Calculated properties

Within PBEsol, K2PbSe4Sn2 (space group No. 12) is found to have an atomic volume of 30.2 A^3/atom.
A neutral C vacancy (site 1 of 2) in SnGe13C2 (space group Cm) (48-atom cell, from the pure elements) was studied in rev-vdW-DF2 (remark: doubtful: it includes the strain energy of another functional's geometry), where its energy of formation equals -2.71 eV.
chalcopyrite CuInTe2 was studied in HSE06, where its theoretical energy band gap equals 1.03 eV. Measurements on CuInTe2 (I-42d) find a band gap of 0.96 eV (chalcopyrite, 300 K).
Within r2SCAN+D3(BJ)-ATM, Li2TeCl6 (space group P-31m) is found to have an atomic volume of 23.3 A^3/atom.
Within r2SCAN+D3(BJ), Mg incorporated on the Mo sublattice (15-fold site) in Mo5Si3 (space group No. 15) (1 in 20) is found to have a substitution energy E_sub of 1.01 eV.
the KSbSr(10-10) surface (space group No. 194) (20.0 Å film) was studied in HSE06, where its theoretical energy band gap equals 0.00 eV.
Within SevenNet-l3i5 (machine-learned potential), YRu4As12 (space group Im-3) is found to have a bulk modulus B of 113 GPa.
As3Ga3InP (space group No. 160) was studied in r2SCAN, where its heat of formation equals -0.41 eV atom⁻¹.
Within r2SCAN+D3(BJ), rock-salt BaO (space group Fm-3m) is found to have a heat of formation of -2.87 eV atom⁻¹. In the lab, it shows a formation enthalpy of -553.5 kJ/mol.
Within r2SCAN, the Al2SrZn2(100) surface (space group No. 139) (8.4 Å film) is found to have a surface energy per unit area of 1.05 J/m2.
La2RuNi3Si4 (space group P-4m2) was studied in MACE-MPA-0 (machine-learned potential), where its heat of formation equals -0.81 eV atom⁻¹.
the Cr2Mg2O7(110) surface (space group No. 12) (9.9 Å film) was studied in r2SCAN, where its surface energy per unit area equals 0.60 J/m2.